Al2O3(0001) (α phase, clean surface), ordered monolayer of the alcohol C10H5F17O (R-OH → RO* + H*, R = 1H,1H,2H,2H-perfluorodecyl, H* on a surface anion), 3.41 molecules/nm², 2 per cell | BEEF-vdW on rev-vdW-DF2 geometries (remark: this kind of calculation missed its lab check; such changes were mostly too negative) | vacuum level shift ΔE_vac on coating, excluding band bending: 1.11 eV